Calculations on a random distribution of aluminum vacancies in cubic Al₃Sc (scandium trialuminide) (No. 221) (concentration 4% on the aluminum sublattice, 2.9 per 100 sites overall) with GGA-PBEsol yield a mass density of 3.03 g/cm³ and a volume dilatation referred to a perfect lattice of as many sites (uncertain by no less than 0.5 percentage points) of -0.5 %.

With transition-state theory on optB88-vdW//r2SCAN+rVV10, we obtain for the reaction O-H* + Hf(NMe2)4 → O-Hf(NMe2)3* + HNMe2 (Hf(NMe2)4 = tetrakis(dimethylamido)hafnium) on hydroxylated m-HfO₂(1̄11) (2.3 terminal OH/nm², 2.3 bridging OH/nm²) (1.31 nm² supercell, gas pressure 10 Pa) (remark: r2SCAN+rVV10 missed its lab check on sticking probabilities) a log10 of net reaction events per site per second at 150 °C, disregarding competing reactions of 4.1, a log10 of net reaction events per site per second at 250 °C, disregarding competing reactions of 4.1, a log10 of net reaction events per site per second at 350 °C, disregarding competing reactions of 4.0 and a log10 of net reaction events per site per second at 450 °C, disregarding competing reactions of 4.0.

With RPBE//rev-vdW-DF2, we obtain for MoHOF₃* + H* → MoOF₃* + H₂* on Mo(110) (remark: this method puts whole depositions too far uphill) a surface reaction energy ΔE, each adsorbate in its own cell of 0.07 eV.

Calculations on the reaction [C5H7O2]* + Mo(MeCp)(CO)2(NO) → [C5H7O2]Mo(MeCp)(CO)(NO)* + CO (Mo(MeCp)(CO)2(NO) = dicarbonyl(methylcyclopentadienyl)(nitrosyl)molybdenum) at a full inhibitor layer of acetylacetone (enol) (bound by Hacac → C5H7O2* + ½ H2; 2.7 per nm²) on clean (110) facet of W (1.48 nm² supercell, gas pressure 10 Pa) with transition-state theory on r2SCAN+rVV10 (remark: not checked against measurements; a spectator ligand has slipped on or left its metal; an unconfirmed saddle; the separated products may be too high; with estimated vibrations) yield a log10 of net reaction events per site per second at 150 °C, disregarding competing reactions of -26.1, a log10 of net reaction events per site per second at 250 °C, disregarding competing reactions of -22.1 and a log10 of net reaction events per site per second at 350 °C, disregarding competing reactions of -19.3.

With HSE06, we obtain for Mg on Al's site next to interstitial H in alpha-Al2O3 (R-3c) (charge +1, spin 1/2, about C1 symmetry, nucleus: Al with 6 O at 1.84 to 2.05 Å, 1.99 Å from the atom with the most spin) (remark: this charge is never the stable one; the sign means little, as η is near 1) a ²⁷Al CQ of -5.77 MHz and a nuclear quadrupole coupling asymmetry η of 0.90.

With PBE0-D3(BJ)//ωB97X-D3(BJ), we obtain for O atom loss from gaseous PbOF to form PbF (remark: not checked against measurements) an energy required to break the bond at T = 0 K of 2.70 eV.

Calculations on an O atom (bonded to 1 In and 2 Ga; 3.60 Å from the defect) at interstitial H (charge +1; as a hydroxyl; nearest metals Ga at 2.4 Å, Zn at 2.7 Å, Zn at 2.8 Å, Zn at 2.9 Å and Ga at 3.0 Å) in amorphous In-Ga-Zn-O (In:Ga:Zn = 3:1:1) with LAK on r2SCAN geometries (remark: such values missed their lab check; a learned potential made the glass) yield a ¹⁷O C_Q of 4.84 MHz.

Calculations on the (213̄1) twin interface in WC with the WC-type structure with r²SCAN (remark: not checked against measurements) yield a work of separation of 4.94 J m-2.